The neutral point defect Si_Ge (next to 1 C) in Ge3Si2C (P3m1, #156) (54-atom supercell, elemental reference states) was studied in SevenNet-0 (machine-learned potential), where its formation energy E_f equals -0.37 eV.
A neutral Rh vacancy in Ti2IrRhCo2Al2 (P-4m2) (32-atom cell) was studied in SOGGA, where its average DOS within approximately ±0.4 eV of the Fermi level equals 0.523 states/eV per atom, its spin polarization near the Fermi level equals 32.08 %, its total magnetization of the cell equals 4.805 μ_B and its largest local magnetic moment (spin contribution) equals 0.867 μ_B.
Within HSE06, the (11-20) face of Rb2LiCoCl6 (P-3m1, #164) (6.8 Å slab) is found to have a nearest-neighbor distance averaged over all atoms of 2.464 Å, a vertical distance between the film's topmost and bottommost nuclei of 6.297 Å and a closest atom–atom distance of 2.233 Å.
The point defect Mo_Ti (13-fold site) in ZrTi4Ir (C2/m, #12) (1-in-24 replacement) was studied in PET-MAD-S 1.6 (machine-learned potential), where its substitution energy equals -0.05 eV.
PdNb2TeSe5 (Cm) was studied in HSE06, where its theoretical VBM–CBM gap equals 0.00 eV.
Within HSE06, the (100) face of BaZn3Ga (I4mm, #107) (4.5 Å slab) (remark: doubtful: it includes the strain energy of another functional's geometry) is found to have a surface formation energy of 0.75 J/m^2.
Within rev-vdW-DF2, Cr3Si-type Ti3Pt is found to have an average DOS within approximately ±0.4 eV of the Fermi level of 1.232 states/eV per atom.
Within HSE06, the (110) surface of Ti4CO (I41md) (9.9 Å film) is found to have a vacuum work function of 3.35 eV.
The (001) face of Pt2AuAg8 (C2/m, #12) (6.1 Å slab) was studied in PET-OMAD-S (machine-learned potential), where its surface formation energy equals 1.57 J/m^2.
Within PBEsol, the (010) face of Cs2Tl3Cl5 (C2/m, #12) (4.6 Å slab) is found to have an electron affinity χ of 1.22 eV.
Within MACE-MPA-0 (machine-learned potential), Ga2Al3O8 (C2/m, #12) is found to have a compression modulus of 157 GPa.
Within r2SCAN, the neutral point defect Te_In in ordered InTe0.5Se0.5 (R-3m, #166) (cell size N_atoms = 28) is found to have an average DOS within approximately ±0.4 eV of the Fermi level of 0.426 states/eV per atom.